Calculated properties

formula & space group & theory & remark & result \\
\hline
InAl3AsPSb2 & Cm & LDA & - & directionally averaged hole effective mass (harmonic mean) 0.214 m0; highest Γ-point phonon frequency of the simulation cell 380.7 cm⁻¹ \\
Si5GeS12 & C2, monoclinic & r2SCAN & doubtful & directionally averaged hole effective mass (harmonic mean) 2.865 m0 \\
BaAl2S2Se2 & Cccm & LDA & - & directionally averaged hole effective mass (harmonic mean) 0.658 m0 \\
K2IBr3 & C2/m, monoclinic & PBEsol & doubtful & directionally averaged hole effective mass (harmonic mean) 2.512 m0 \\
BeCdSSe & Pmm2 & r2SCAN & - & directionally averaged hole effective mass (harmonic mean) 0.403 m0 \\
Na2Li2CaP2 & R-3m, rhombohedral & r²SCAN+D3(BJ)-ATM & doubtful & directionally averaged hole effective mass (harmonic mean) 0.464 m0 \\
Sc2GaAlN4 & P3m1, trigonal & LDA+SOC & - & directionally averaged hole effective mass (harmonic mean) 3.167 m0; G_VRH 64.56 GPa; aggregate Young's modulus Y (VRH) 172.3 GPa; elastic stiffness coefficient c11 280.4 GPa; elastic stiffness coefficient c12 125.7 GPa \\
ZnAlBS4 & I-4, tetragonal & r2SCAN & - & directionally averaged hole effective mass (harmonic mean) 1.185 m0 \\
Ag2B2Se3S & P1, triclinic & PBEsol & - & directionally averaged hole effective mass (harmonic mean) 0.593 m0; G_VRH 13.67 GPa; aggregate Young's modulus Y (VRH) 34.63 GPa; highest Γ-point phonon frequency of the simulation cell 747.0 cm⁻¹; mixing enthalpy with respect to C2/c AgBS2 and C2/c AgBSe2 2.286 meV/atom; polycrystalline Poisson's ratio ν (Hill average) 0.267 \\
SiSbH & P3m1, trigonal & TASK & - & directionally averaged hole effective mass (harmonic mean) 0.224 m0 \\
Na2HgSiSe4 & I-42m, tetragonal & HSE06 & - & directionally averaged hole effective mass (harmonic mean) 1.109 m0 \\
half-Heusler ZrRuTe & - & HSE06 & doubtful & directionally averaged hole effective mass (harmonic mean) 0.655 m0 \\
Sc2InAlN4 & Cmmm, orthorhombic & rMS-RPBEl & - & directionally averaged hole effective mass (harmonic mean) 0.319 m0 \\
Rb4Br3I & Cmmm, orthorhombic & GAM & doubtful & directionally averaged hole effective mass (harmonic mean) 1.714 m0 \\
MgBiO3 & R-3, rhombohedral & PBEsol & - & directionally averaged hole effective mass (harmonic mean) 1.663 m0; G_VRH 66.11 GPa; aggregate Young's modulus Y (VRH) 168.5 GPa; elastic stiffness coefficient c11 223.1 GPa; elastic stiffness coefficient c12 85.71 GPa \\
CaSiF6 & Fm-3m, cubic & PBEsol & doubtful & directionally averaged hole effective mass (harmonic mean) 4.688 m0 \\